[SevenNet-0 (machine-learned potential)] AlSc2InO6 [R3, no. 146]: elastic constant C44 = 72.35 GPa, highest Γ-point phonon frequency of the simulation cell = 628.6 cm-1, Poisson's ratio νH in the Hill approximation = 0.315, polycrystalline longitudinal sound velocity = 7.526 km/s, transverse sound velocity vt of the polycrystalline aggregate = 3.912 km/s, θD from elastic constants = 579.1 K
[MACE-MPA-0+D3(BJ) (machine-learned potential)] GaScO3 [R3c, no. 161]: elastic constant C44 = 75.59 GPa, Poisson's ratio νH in the Hill approximation = 0.308, polycrystalline longitudinal sound velocity = 7.505 km/s, transverse sound velocity vt of the polycrystalline aggregate = 3.950 km/s, θD from elastic constants = 596.0 K
[PET-MAD-S 1.6 (machine-learned potential)] NbSiC2 [P63mc, no. 186]: elastic constant C44 = 61.49 GPa
[optB88-vdW] GeBiSbTe4 [R3m, no. 160]: elastic constant C44 = 23.11 GPa, Poisson's ratio νH in the Hill approximation = 0.245